First-principles data

PdAuBi2 (P-3m1) | r²SCAN | nearest neighbours (Pd–Au): 2.82 Å | nearest neighbours (Pd–Bi): 2.87 Å
Li3Tl3MnCl8 (R-3m) | r2SCAN+U+rVV10 | electron density of states mass: 0.43 m_e | effective density of conduction states at 300 K: 7.2e+18 per cm³ | distance to the next conduction band of its spin: 0.76 eV | hole mass: 2.3 m_e | hole density of states mass: 5.0 m_e | effective density of valence states at 300 K: 2.8e+20 per cm³